Calculated properties

When NaAlTe2 (I-42d, #122) is calculated with r2SCAN+rVV10, the ΔEf is -0.8 eV per atom. When Tl2CdGeTe4 (I-42m) is calculated with HSE06+D3, the ΔEf is -0.3 eV per atom. When LaAg2Al2 (P4/nmm, #129) is calculated with r2SCAN, the ΔEf is -0.4 eV per atom. We ran r2SCAN on CaGa2As2 (R-3m) and found that its ΔEf is -0.8 eV per atom. When Sr3Al2N4 (Pnna) is calculated with r2SCAN+rVV10, the ΔEf is -1.3 eV per atom. When DyPd5Ga (P4/mmm) is calculated with r2SCAN, the ΔEf is -0.8 eV per atom. When Cu2BeSiS4 (I-4, #82) is calculated with r2SCAN+rVV10, the ΔEf is -0.7 eV per atom. We ran r2SCAN+U on Rb16Fe15PdF48 (Fmmm, #69) and found that its ΔEf is -2.7 eV per atom. When ZrMnAl (Amm2, #38) is calculated with r2SCAN, the ΔEf is -0.4 eV per atom. When ordered Hf1.5Zr0.5N (Amm2, #38) is calculated with r2SCAN, the ΔEf is -1.4 eV per atom. When Sm2Hf2O7 (Fd-3m) is calculated with r2SCAN, the ΔEf is -3.8 eV per atom. When NdPd2Si (Pnma) is calculated with r2SCAN, the ΔEf is -0.9 eV per atom. We ran LDA on Sr3Ga2As4 (C2/c, #15) and found that its ΔEf is -0.9 eV per atom. We ran r2SCAN+U on double perovskite Ba2MgMoO6 and found that its ΔEf is -2.9 eV per atom. We ran r2SCAN on TiCu3Al2 (P-3m1, #164) and found that its ΔEf is -0.3 eV per atom. We ran r2SCAN+rVV10 on CaCd2Sb2 (P-3m1, #164) and found that its ΔEf is -0.6 eV per atom. When Au6CdIn (Amm2) is calculated with r2SCAN, the ΔEf is -0.1 eV per atom. We ran r2SCAN on Hf5Nb5C9 (Cm, #8) (no spin) and found that its ΔEf is -0.9 eV per atom. When Hf2NbMn3 (P6_3/mmc, #194) is calculated with r2SCAN, the ΔEf is -0.1 eV per atom. When ordered Ba0.875Sr0.125TiO3 (I4mm, #107) is calculated with r2SCAN, the ΔEf is -3.4 eV per atom. We ran HSE06 on PrVO3 (Pnma, #62) and found that its ΔEf is -3.2 eV per atom. We ran r2SCAN on diamond-cubic germanium and found that its ΔEf is 0.0 eV per atom. We ran r2SCAN on thortveitite-type dicalcium diarsenate (C2/m, #12) and found that its ΔEf is -2.3 eV per atom. When Co2In2GeO8 (C2/m, #12) is calculated with r2SCAN, the ΔEf is -1.6 eV per atom. When Y3CoO6 (Cmc2_1, #36) is calculated with r2SCAN, the ΔEf is -3.2 eV per atom. We ran r2SCAN+rVV10 on Tm2GeI2 (R-3m, #166) and found that its ΔEf is -1.4 eV per atom. We ran r2SCAN on barium hexafluoroplumbate(IV) (R-3m, #166) and found that its ΔEf is -3.0 eV per atom. When MgInAlTe4 (I-4, #82) is calculated with HSE06, the ΔEf is -0.7 eV per atom. We ran r2SCAN on Rb5O2F (Cmcm, #63) and found that its ΔEf is -1.5 eV per atom. We ran r2SCAN on Zr5InPb3 (P6_3/mcm, #193) and found that its ΔEf is -0.4 eV per atom. We ran r2SCAN on SmBi2O4Cl (P4/mmm, #123) and found that its ΔEf is -2.2 eV per atom. We ran r2SCAN+rVV10 on Pb2Tb2O7 (Fd-3m, #227) and found that its ΔEf is -2.4 eV per atom.